With r2SCAN meta-GGA, we obtain for W2InGaO8 in Imm2 (at 6 GPa) (remark: without LO-TO splitting) an ω_max(Γ) of 801 cm⁻¹.